{"formula": "HgP2", "sg": "Pna21", "case": "+1.5% uniaxial deformation along [001], cell otherwise fixed", "xc": "LDA", "calculated smallest direct gap [eV]": 1.129}
{"formula": "CuHg2InTeS3", "sg": "P1", "case": "in the CuHg2GaTeS3 lattice", "xc": "HISS+SOC", "calculated smallest direct gap [eV]": 1.165}
{"formula": "Sr2Ag2AsPO8", "sg": "Amm2", "case": "+2% axial strain in the [010] direction", "xc": "MGGAC", "calculated smallest direct gap [eV]": 3.103}
{"formula": "Sc3InO6", "sg": "R-3", "xc": "HSE06", "calculated smallest direct gap [eV]": 5.841}
{"formula": "common salt (NaCl)", "sg": "Cmcm", "xc": "rev-vdW-DF2", "calculated smallest direct gap [eV]": 4.512, "expt.": "NaCl (Fm-3m): band gap = 8.81 eV"}
{"formula": "4H-zinc monosulfide", "case": "pressure: 7.5 GPa", "xc": "HSE06", "calculated smallest direct gap [eV]": 3.683, "expt.": "ZnS (4H, P63mc) at ambient pressure: band gap = 3.85 eV"}
{"formula": "Al3BAs4", "sg": "R3m", "xc": "HSE06", "calculated smallest direct gap [eV]": 1.097}
{"formula": "KNaTiF6", "sg": "P312", "case": "+3% biaxial strain in the (10-10) plane", "xc": "GW (G0W0@r2SCAN)", "calculated smallest direct gap [eV]": 9.931}